Computed values

When a sheet of Ga2SeS [R3m] (2 layers) is calculated with rev-vdW-DF2 (remark: doubtful), the electron affinity is 4.05 eV. We ran LDA on a two-dimensional crystal of Tl<sub>2</sub>O [R-3m] (thickness of 4 layers) and found that its electron affinity is 4.24 eV. When the (010) surface of Sc2InAl2N5 [Imm2] (4.4 Å film) is calculated with HSE06, the electron affinity is 1.95 eV. We ran HLE17 on Ge<sub>2</sub>Si(100) surface [P2<sub>1</sub>] (slab thickness 11.7 Å, H-passivated) and found that its electron affinity is 4.90 eV. We ran LDA on a slab model of the (100) surface of Rb<sub>2</sub>NiSb<sub>2</sub> (thickness: approx. 7 Å, indexing: ordered cell, substitution: P for outermost Sb) and found that its electron affinity is 1.34 eV. We ran PBEsol on SrPtWO<sub>6</sub>(11-20) surface [P312] (7.9 Å thick layer) (remark: doubtful: a missing or small moment may come from starting with too little spin, or none) and found that its electron affinity is 5.62 eV. We ran rev-vdW-DF2 on AuGaS<sub>2</sub>(010) surface [Cc] (8.4 Å thick layer) and found that its electron affinity is 4.19 eV. We ran r2SCAN+D3(BJ)-ATM on a two-dimensional crystal of InGa<sub>5</sub>Se<sub>5</sub>S [Cm] (thickness of 2 layers) (remark: doubtful) and found that its electron affinity is 3.68 eV. When CaAg<sub>2</sub>SnS<sub>4</sub>(100) surface [I-42m] (9.2 Å thick layer) is calculated with r2SCAN+D3(BJ)-ATM, the electron affinity is 3.95 eV. When a two-dimensional crystal of AuGaBrI<sub>3</sub> [P1] (1 layer thick) is calculated with HSEsol (remark: doubtful), the electron affinity is 3.65 eV. We ran LDA on the (10-10) surface of Tl2MnGeCl6 [R-3] (8.3 Å film) (remark: not the ground state) and found that its electron affinity is 3.63 eV. When the (10-10) surface of K2HF [R-3m] (6.7 Å film) is calculated with HSE06, the electron affinity is 1.29 eV. We ran rMS-RPBEl on the (001) surface of CuTa2O6 [P-1] (11.9 Å film) (remark: not the ground state) and found that its electron affinity is 3.72 eV. We ran HSE06 on the (10-10) surface of BaO [P63/mmc] (15.6 Å film) and found that its electron affinity is 0.85 eV. As measured, BaO (Fm-3m) has an electron affinity of 0.6 eV (approximate, oxide cathode, photoemission and absorption thresholds). When HfNiGe(110) surface [F-43m] (8.2 Å thick layer) is calculated with PBEsol, the electron affinity is 4.05 eV. We ran r2SCAN+D3(BJ) on a sheet of HfPtS3Se [Pm] (2 layers) (remark: doubtful) and found that its electron affinity is 5.52 eV.